{"compound": "InGa6Sb7", "space_group": "R3m, no. 160", "method": "r²SCAN+D3(BJ)-ATM", "formation energy [eV per atom]": -0.20}
{"compound": "Sr4Pt", "space_group": "P2/m", "method": "HSE06 hybrid DFT", "average volume per atom [Å³/atom]": 46.8}